A surface Co atom (bonded to H and 9 Co; level with the adsorbate-free surface's top heavy atom; one of 2 alike) beside reacted RuCp2 (split into C10H9Ru (on Co) and H (on Co)) on clean Co(0001) (adsorbed at a surface density of 1.19 × 10¹⁴ per cm²) was studied in RPBE ΔSCF on r2SCAN+rVV10 geometries (remark: its lab check passed, but had no case like this; other products may be lower; about the mean of a spin-split line), where its binding energy offset of the cobalt 2p3/2 photoemission peak from the substrate's own peak equals -0.15 eV.
A surface Co atom (bonded to 7 Si, and to Sn of the adsorbate; 0.3 Å below the adsorbate-free surface's top heavy atom) beside intact adsorbed Sn(NMe2)4 on Si-terminated bare CoSi2(111) surface (outermost trilayer Si-Co-Si) (adsorbed at a surface density of 0.91 × 10¹⁴ per cm²) was studied in RPBE ΔSCF on r2SCAN+rVV10 geometries (remark: its lab check passed, but had no case like this; partly dissociated, with a bond stretched by over 18%; at best metastable, as a reacted form is lower), where its binding energy offset of the cobalt 2p3/2 photoemission peak from the substrate's own peak equals -0.10 eV.